Computed values

formula & symmetry & case & functional & result \\
\hline
monoclinic lanthanum tantalate & No. 14 & temperature: 300 & Boltzmann equation in r2SCAN & average lattice thermal conductivity at room temperature (r2SCAN) 2.84 W/(m·K); r2SCAN BTE phonon thermal conductivity κ$_{ph}$ in the direction of poorest heat conduction at room temperature 1.83 W/(m·K); ratio of maximum to minimum directional lattice thermal conductivity at room temperature from the Boltzmann transport equation with the r2SCAN functional 2.22; mean fractional phonon linewidth ⟨Γ/ω⟩ at room temperature from r²SCAN 2.8 %; Wigner coherence term as a fraction of the total lattice thermal conductivity at room temperature (r2SCAN, Boltzmann transport) 19 % \\
B1 O3 Tl1 & No. 167 & temperature: 300 & Boltzmann equation in r2SCAN & average lattice thermal conductivity at room temperature (r2SCAN) 6.49 W/(m·K) \\
Li1 Na1 O4 Ta2 & No. 160 & temperature: 300 & Boltzmann equation in r2SCAN & average lattice thermal conductivity at room temperature (r2SCAN) 24.2 W/(m·K) \\